Calculated properties

* α-cristobalite SiO2(101) with 4.9 × 10¹⁴ Si-CH3 cm⁻², etch step (*O)3Si(CH3) + HF(g) + HF(g) → (*O)2SiF(CH3) + *OH + HF(g) (HF breaking the Si-O back bond, with a second HF as the proton's relay), A_cell = 1.63 nm²: r²SCAN+rVV10 (remark: the saddle covers only a later part of the step) difference in outward supercell dipole between the transition state and the starting surface (TS minus surface) -0.16 e Å
* fluorite calcium fluoride, S interstitial migration, path: the lowest for long-range travel, charge +2: DFT-HSE06 (remark: a rival form or path lies close; not checked against measurements) pressure derivative of the migration barrier, dE_m/dP 5.3 Å^3, minimum ∂E_m/∂ε_biax over orientations, (001) plane, tensile strain positive -60 meV/%, maximum ∂E_m/∂ε_biax over orientations, (001) plane, tensile strain positive -29 meV/%, lower limit over orientations of the slope of hopping barrier versus tensile strain, uniaxial loading along [110] -100 meV/%, maximum strain derivative of the migration barrier over orientations, uniaxial stress along [110] (tensile strain positive) 69 meV/%
* diamond cubic Si [Fd-3m], Ga on Si's site next to interstitial Cr, net spin 4 μB at charge +1 and 5 μB at charge 0: DFT-r2SCAN mass-weighted displacement ΔQ between charge states +1 and 0 1.01 amu^½ Å, max. atomic displacement, +1/0 0.06 Å
* bare m-HfO2(-111) surface, Al atom (bonded to 3 C, and to O of the surface) of intact adsorbed AlMe3, at a coverage of 0.76/nm²: r²SCAN+rVV10 distance from Al to its nearest bonded C neighbour 1.96 Å, maximum bond distance r_max(Al–C) 2.10 Å, Al–O(surf) bond length 1.79 Å, vertical distance above the highest heavy atom of the adsorbate-free surface 1.7 Å
* the aqueous cleavage of the Ge-Ge bond of GeH3-GeH3 (a cluster model of germanium) by water (helped by NH3), 3 further explicit waters, etchant at 1 mol/L, direct path with no adduct: r²SCAN-D4/SMD//B3LYP-D4 (remark: this method missed its lab check) free energy of the pre-reaction complex with respect to the isolated reactants at 25 °C 25.9 kJ/mol, G_rel of TS1 (Ge-O formation, Ge-Ge scission, H transfer, T = 25 °C, isolated reactants as zero) 119.8 kJ/mol, Gibbs free energy of the intermediate (bond cleaved, new group on the central atom) relative to the separated reactants at 25 °C 105.8 kJ/mol, ΔG of TS2 vs. separated reactants (H transfer, 25 °C) 115.5 kJ/mol, relative Gibbs energy of the post-reaction complex (25 °C, separated reactants as zero) 41.8 kJ/mol
* reaction of the F⁻ anion with Si(OSiH3)F2–OSiH3 (model compound for SiO2) that cleaves the Si–O linkage in water, plus 2 explicit H2O, etchant conc. 1 M, proceeding associatively: ωB97M-V/SMD//B3LYP-D4 (remark: this method missed its lab check) gas-phase electronic contribution to the activation free energy at 25 °C 107.8 kJ/mol, continuum solvation contribution to the Gibbs energy of activation at 25 °C -46.6 kJ/mol, zero-point component ΔE_ZPE of the Gibbs activation energy at 25 °C -8.3 kJ/mol, thermal enthalpy term in the activation free energy at 25 °C -7.8 kJ/mol, entropic barrier −TΔS‡ at 25 °C 19.7 kJ/mol
* P on Ta's site in amorphous Ta4N, mean over sites: DFT-r2SCAN (remark: not checked against measurements; a learned potential made the glass; some hops differ from the host atom's; some hops don't start from their lowest state; some hops end in hardly any well; sites were chosen for an easy hop of the host's atom) activation energy of the vacancy hop relative to that of Ta itself (difference in barriers minus vacancy binding) 1.36 eV
* the gas-phase protolysis InF3 + HBr → InBrF2 + HF: CCSD(T)//ωB97X-D3(BJ) heat of reaction ΔH at 298 K -82.5 kJ/mol
* titanium carbide [Fm-3m], Bi diffusing by the vacancy mechanism, substitutional on the Ti site, paired with a Ti vacancy, chemical potentials limited by the elemental phases or spontaneous vacancy formation, competing compounds neglected: DFT-r2SCAN (remark: this method missed its lab check; a lower path may be missing; diffusion in real samples may be far faster) E_a for diffusion, equilibrium c_v, Ti-rich 7.56 eV, E_a for diffusion, equilibrium c_v, C-rich 6.76 eV
* monolayer puckered GeSe (free-standing) containing Al_Ge: rev-vdW-DF2 (remark: a lower bound, as the guest's own compounds aren't counted; not checked against measurements) formation energy in charge state 0, Ge-rich conditions, with Al in equilibrium with fcc Al -0.27 eV, formation energy in charge state 0, Se-rich conditions, with Al in equilibrium with fcc Al -0.57 eV
* (100) surface of HfF4, ligand transfer F* + SiCl3(CH3) → Cl* + SiFCl2(CH3), which hands Cl to a top Hf atom (originally bonded to 6 F), 1.52 nm² slab cell: HSE06-D3(BJ)//r²SCAN+rVV10 (remark: r2SCAN+rVV10 missed its lab check on barriers) barrier height measured from the adsorbed state 0.85 eV, transition state energy with respect to the separated reactants 0.13 eV, backward barrier from the adsorbed product state 0.91 eV
* Tb-doped polar orthorhombic Hf0.5Zr0.5O2 (Pca2₁) with Tb on 12.5% of cation sites and charge-compensating vacancies on 3.12% of O sites, zero pressure, single Hf14Zr14Tb4O62 SQS realization, uniform (no nucleation or domain walls) switching through the tetragonal phase: HSE06 on r²SCAN+rVV10 geometries (remark: not checked against measurements; the tetragonal structure is distorted; the reversed state isn't stable) barrier to reach the tetragonal phase 25.5 meV per formula unit
* film of HfO2 on SiO2-covered Si(001), O atom (bonded to 1 Si at 1.57 Å and 1 Hf at 1.99 Å with an angle of 127°; 2.5 Å from the defect's centre; 0.3 Å into the amorphous HfO2 from the SiO2/HfO2 interface nearest the channel's upper face) at an O vacancy (charge 0; 2.7 Å into the amorphous HfO2 from the SiO2/HfO2 interface nearest the channel's upper face) in a stack: r²SCAN ΔSCF on HSE06 geometries (remark: atoms' shifts narrowly missed their lab check; one small model of the interface; includes this model's interface dipole) O 1s core-electron binding energy (CEBE) minus its mean inside the amorphous SiO2 on the channel's top face without the defect -1.57 eV
* single Zr_Mo defect on a site 0.7 Å under the stepped (321) surface of Mo: r²SCAN+rVV10 on rescaled rev-vdW-DF2 geometries (remark: the same calculation in rev-vdW-DF2 missed its lab check on pure metals) substitution energy of Zr for Mo relative to bulk Zr and bulk Mo -1.09 eV, segregation energy relative to the equivalent site 4.0 Å below the surface (negative if this site is favored) -0.93 eV
* antipolar o-ZrO2 (Pbca) with 12.5% Eu cation substitution compensated by 3.12% vacancies on the O sublattice, no applied stress, one SQS realization with cell contents Zr28Eu4O62: DFT-r2SCAN (remark: not checked against measurements; a more distorted form of the stress-free polar phase is lower) energy relative to the polar orthorhombic Pca2_1 phase -12.1 meV per formula unit
* zirconium diboride [P6/mmm], Sc diffusing by the vacancy mechanism, substitutional on the Zr site, paired with V_Zr: PBEsol on r²SCAN geometries (remark: not checked against measurements; may not be converged with the cell's size) impurity–vacancy binding energy (positive if attractive) -0.19 eV
* beta-Ga2O3 [C2/m], S on O's site next to Zn on Ga's site, charge 0, spin 1/2, on the Ga site with 4 O at a mean 1.84 Å and the O site with 3 Ga at a mean 1.91 Å, about Cs symmetry, nucleus: O with 2 Ga at 1.81 to 1.87 Å and 1 Zn at 1.87 Å, 3.02 Å from the atom with the most spin, mean of 2 alike: r²SCAN on HSE06 geometries (remark: this charge is never the stable one; in a test radical the isotropic part was over 25% off the all-electron value) isotropic ¹⁷O HFCC -10.7 MHz, ¹⁷O dipolar hyperfine coupling T (A∥ = a_iso + 2T) -8.28 MHz
* 4-atom iron cluster supported on β-Si3N4(10-10) bearing 4.5 NH2 and 4.5 NH per square nanometre: r²SCAN+rVV10 (remark: this method missed its lab check; reactions weren't searched for, so a lower one may exist) energy of the surface-bond-breaking configuration relative to the lowest-energy intact configuration -1.15 eV
* p(2×2)-O/Ir(111) (0.25 ML, fcc hollow), Mo atom (bonded to O and 4 Cl, and to O of the surface) of intact adsorbed MoOCl4, at a coverage of 0.98/nm²: RPBE ΔSCF on r²SCAN+rVV10 geometries (remark: not checked against measurements; at best metastable, as a reacted form is lower; less sure for a transition metal in a compound) vacuum-referenced Mo 3d5/2 BE shift (WF of the adsorbate-free surface added) from Mo coordinated to O and 4 Cl in MoOCl4 vapor -4.42 eV
* the reaction CO2* → CO* + O* on Si-terminated Mo3Si(110) precovered with 3.0 CO per nm², 1.35 nm² cell: RPBE//rev-vdW-DF2 (remark: not checked against measurements) ΔE_rxn (species adsorbed separately) -1.21 eV
* reaction Al(Me-amd)Cl* → Al(Me-amd)* + Cl* on Al/Cu-terminated η2-CuAl(001) (axes b < c < a), Me-amd: N,N'-dimethylacetamidinate: optB88-vdW//rev-vdW-DF2 (remark: the same calculation in rev-vdW-DF2 missed its lab check) reaction barrier measured from the adsorbed reactant 1.30 eV
* perovskite-phase PbTiO3 with Zr occupying 2 of the Ti sites in 8 formula units, single stress-free SQS, space group P4mm, pseudocubic axes a ≤ b ≤ c, single-domain response at 0 K and constant strain: r²SCAN+rVV10 with PBEsol's Born charges and ε∞ (remark: this method missed its lab check; functionals give different forms of the perovskite cell; the cell is polar, so this may be a frozen ferroelectric's response) average total (electronic + ionic) dielectric constant 90.2, ε_s along a 124, static permittivity ε_b 124, ε_c(0) 22.2
* intermediate in the aqueous oxidation of the Si-Si bond of Si(OH)2-Si on an edge of a ten-atom cage cut from silicon and capped with H, as on a (100) face (a cluster model of silicon) by H2O2 with HF, 3 further explicit waters, etchant at 1 mol/L, its parts already together, multistep oxidation; at this point: adduct: B3LYP-D4/C-PCM Si–Si distance to the leaving group 2.384 Å
* the reaction TiI4* → TiI3* + I* on Al-terminated γ-TiAl(110) precovered with 3.7 CH3CH(CH2)CH3 per nm², 1.37 nm² cell: r²SCAN+rVV10//rev-vdW-DF2 (remark: the same calculation in rev-vdW-DF2 missed its lab check on clean surfaces' barriers; the surface itself rearranges; the energy of spin polarization is rev-vdW-DF2's; an adsorbed state may be short-lived; the layer rearranges into a higher form than its reference, and a lower one may exist; may include a further rebuilding of the surface; the slab's lower magnetic state isn't used; DFT didn't follow the whole path) reaction barrier measured from the adsorbed reactant 1.24 eV
* substitutional indium (In_Hf) near the interface in an amorphous HfO2-on-InGaZn4O7 stack, both layers amorphous, at a depth of 0.6 Å in amorphous HfO2 from interface 2, 7-fold coordinated by O: DFT-r2SCAN (remark: one site in one model; shallow levels aren't counted) lowest-formation-energy charge state with the Fermi level at the valence band edge of amorphous InGaZn4O7 1 e, equilibrium defect charge in the n-type limit, E_F = E_C of amorphous InGaZn4O7 -1 e
* c-indium oxide, indium vacancies, In site with S6 symmetry, charge state -3: r²SCAN + T-matrix (remark: not checked against measurements; the defect's scattering is probably a little low; a charged defect's resonance can depend on the cell's size; a lower structure may have been missed; this charge state may not be the stable one) lowest frequency of resonant phonon scattering, identified from phase shifts, sharp or broad 3.9 THz
* hafnium disilicide [Cmcm], suspended 1.48 nm diameter [100]-oriented nanowire, longitudinal transport at 300 K, one 39-atom Hf13Si26 unit per period: PBEsol on rescaled r²SCAN geometries (remark: not checked against measurements; partly reconstructed from the ideal cut; very sensitive to the Fermi level) ballistic quantum conductance at ΔE_F = -0.2 eV 5.02 G₀, ballistic quantum conductance at ΔE_F = -0.1 eV 4.08 G₀, ballistic quantum conductance at ΔE_F = +0.1 eV 5.85 G₀, ballistic quantum conductance at ΔE_F = +0.2 eV 6.07 G₀
* bare WC(0001), ending in W, ordered monolayer of the thiol C10H5F17S (R-SH → RS* + ½ H2, R = 1H,1H,2H,2H-perfluorodecyl), surface density 2.28 molecules per nm², 1 in each cell: rev-vdW-DF2 (remark: not checked against measurements) monolayer formation energy per molecule from the uncoated substrate and the vapor (negative values favorable) -3.27 eV, area-normalised energy of reaction between the uncoated substrate and the vapour (negative when exothermic) -7.5 eV/nm², work function of the bare surface 5.10 eV
* homogeneous gas reaction SiCl(CH3)3 + SiF2 → CH3SiCl(CH3)SiF2CH3 (bond insertion): ωB97X-D3(BJ) Hirshfeld charge on the less positive Si at the reaction site in the product 0.29 e, Hirshfeld charge on the more positive Si at the reaction site in the product 0.41 e
* HfSiO4 [I41/amd], Si on Hf's site next to Ti on Hf's site, charge 0: DFT-r2SCAN mean Bader charge per atom for 2 O atoms lying 2.8 Å from the defect center -1.46 e, q_Bader(O) for one atom 3.2 Å from the defect center (lower of 2 distinct values at this distance) -1.55 e, Bader charge of one O atom 3.2 Å from the defect center (higher value of the 2 types at that distance) -1.47 e, Bader effective charge of an individual O atom at a distance of 3.3 Å from the defect center -1.58 e, Bader effective charge of an individual Si atom at a distance of 3.5 Å from the defect center 3.18 e, Bader effective charge of an individual O atom at a distance of 3.5 Å from the defect center -1.58 e
* bare W(110) slab, one impact of a neutral 25 eV Kr atom, at normal incidence, aiming point 0.1 Å from the highest W atom, line of incidence 0.10 Å from surface W and 1.48 Å from W at a depth of 2.1 Å, substrate at 0 K, depths relative to the highest substrate atom, positive into the substrate: r²SCAN molecular dynamics (remark: one trajectory, not a mean) nearest-neighbor distance d_NN of the projectile at 61.9 fs 2.78 Å, nearest-neighbor distance d_NN of the projectile at 79.8 fs 3.70 Å, nearest-neighbor distance d_NN of the projectile at 97.1 fs 4.17 Å, nearest-neighbor distance d_NN of the projectile at 114.2 fs 4.69 Å
* silicon dangling bond with two N neighbors and one O neighbor, near the interface between Si(001) and Si2N2O, 3.4 Å into the amorphous Si2N2O from interface 2, total charge 0, reaction: Si• + HF → Si-F + H: LC-ωPBE (remark: one path at one site in one model; the released atom ends up bonded, not free; an end point may not be fully relaxed; the path dips below its start; the reactants have a lower arrangement; not checked against measurements) reaction energy -1.10 eV